1. NbMo2CrN4 in P-6m2, No. 187, iron-on-chromium substitution, 1 in 4: GGA-PBE average DOS within approximately ±0.4 eV of the Fermi level 0.405 states/eV per atom, degree of spin polarisation around E_F 10.94 %, M_tot per cell 4.59 μ_B, maximum spin magnetic moment on a single atom 2.962 μ_B
2. HfTiGe2Si2 in F222, No. 22, tantalum-on-titanium substitution, 1 in 6: GGA-PBEsol average DOS within approximately ±0.4 eV of the Fermi level 0.324 states/eV per atom
3. PtS2, neutral sulfur-site vacancy in a sheet, under +2% of biaxial strain in its plane, 36-atom cell, S-rich: GGA-PBE (remark: doubtful: it includes the strain energy of another functional's geometry) formation energy 1.89 eV
4. NbSe2 in P63/mmc, sheet, 2 layers: PBE+D3(BJ) energy of cleavage 0.66 J m⁻²
5. Pb3S2Se in P-3m1, No. 164: GGA-PBE (remark: doubtful) electron effective mass m* 0.14 m_0
6. GaAl2Sb3 in P3m1, No. 156, (11-20) face, 4.4 Å film: HSE06@PBE VBM depth below vacuum 5.35 eV
7. InGaAlSb3 in P3m1, No. 156, neutral indium-on-aluminum antisite defect, 24-atom cell, from the pure elements: PBE+D3 (remark: doubtful: it includes the strain energy of another functional's geometry) formation energy 0.06 eV
8. MgZnGe2O6 in R3, No. 146: GGA-PBEsol hole effective mass (harmonic mean over directions) 2.215 m_0
9. Sc2Y2AlN5 in R3m, No. 160, neutral yttrium-site vacancy (site 2 of 2), 30-atom cell: GGA-PBEsol average displacement of first-nearest-neighbor atoms away from the defect site 0.155 Å, largest displacement magnitude among host-lattice atoms 0.169 Å
10. ScGe2SbS5 in P3m1, No. 156, atomically thin sheet, 1 layer: rVV10 (remark: doubtful) VBM depth below vacuum 6.66 eV
11. Hf5NbC2N4 in P-3m1, No. 164: DFT-LDA average DOS within approximately ±0.4 eV of the Fermi level 0.288 states/eV per atom
12. HfSnSi2O8 in Imm2, No. 44: MACE-MPA-0+D3(BJ) (machine-learned potential) frequency of the highest optical mode at Γ in the computed cell 896.2 1/cm
13. Mg3MnO4 in Pm-3m, No. 221, neutral manganese-site vacancy, 32-atom cell: GGA-PBEsol average displacement of first-nearest-neighbor atoms away from the defect site 0.196 Å, largest displacement magnitude among host-lattice atoms 0.211 Å
14. Ge2Si5 in Imm2, No. 44, neutral copper in an interstitial position, 28-atom cell: GGA-PBEsol largest displacement magnitude among host-lattice atoms 0.097 Å
15. HfWN in P31m, No. 157: DFT-LDA lattice parameter a 5.236 Å, cell parameter along the c axis 4.937 Å
16. ilmenite-type MnCoO3: r²SCAN (remark: not the ground state) maximum spin magnetic moment on a single atom 2.982 μ_B
17. Al2PAs in R3m: PET-OMat-S (machine-learned potential) (remark: without LO-TO splitting) highest-frequency Γ mode without LO–TO splitting 408 1/cm
18. Al4P3As in R3m, (11-20) surface, 5.9 Å film: DFT-LDA (remark: doubtful: it includes the strain energy of another functional's geometry) specific surface energy 1.11 J m⁻²
19. ScInN2 in I41/amd, No. 141, (001) face, 9.1 Å film: GGA-PBEsol nearest-neighbor distance averaged over all atoms 2.211 Å, film thickness t from the outermost nuclear positions 6.899 Å, shortest interatomic contact 2.115 Å
20. GeSiO4 in Cmmm, No. 65, nitrogen-on-oxygen substitution (next to 2 Ge and 1 Si), 1 in 16: r²SCAN M_tot per cell 1 μ_B, maximum spin magnetic moment on a single atom 0.612 μ_B
21. ZrNbBSi in R3m, No. 160, (11-20) face, 5.1 Å film: PET-OMat-S (machine-learned potential) specific surface energy 2.23 J m⁻²
22. LaYGeI2 in R3m, sheet, 1 layer: HSE (remark: doubtful) CBM depth below vacuum 4.18 eV
23. Nb2CN in R-3m, No. 166, (11-20) face, 9.4 Å film: GGA-PBE (remark: doubtful: it includes the strain energy of another functional's geometry) specific surface energy 2.59 J m⁻²
24. HfZrCO in R3m, No. 160, neutral zirconium-on-hafnium antisite defect, 28-atom cell: GGA-PBE average DOS within approximately ±0.4 eV of the Fermi level 0.286 states/eV per atom